Computed values

| Compound | Space group | Theory | net spin moment [μ_B/atom] |
|---|---|---|---|
| VNiPd4 | C2/m | DFT (r2SCAN) | 0.17 |
| Li4SrCu3F12 | Im-3 | r2SCAN+U | 0.15 |
| Ag6SiF12 | R-3 | DFT (r2SCAN) | 0.11 |
| Sc9Zr4Al11 | Cmmm | DFT (r2SCAN) | 0.03 |